α-cristobalite SiO₂(101) surface with a single-silanol density of 4.9 nm⁻², reaction O-SiH2(NEt2)* + H2O → O-SiH2(OH)* + HNEt2 (co-reactant's ligand exchange; following O-H* + SiH2(NEt2)2 → O-SiH2(NEt2)* + HNEt2; the grafted Si is bonded to one O of the surface), slab model with a 1.63 nm² lateral cell | ωB97M-V//r²SCAN+rVV10 with a CCSD(T) cluster correction (remark: not checked against measurements) | adsorption energy before reaction (negative if bound) -0.64 eV | reaction energy (from the separated reactants to the separated products) -0.24 eV | reaction energy (from the separated reactants to the adsorbed products, before desorption) -1.09 eV | desorption energy of the gaseous product 0.85 eV